GaAlN2 (Pmn21), -0.8% biaxial strain in the (001) plane / PBE / CBM effective mass: 0.25 m0
As$_4$LaMg$_4$Na (P2/m) / BLYP+D3 / CBM effective mass: 0.41 m0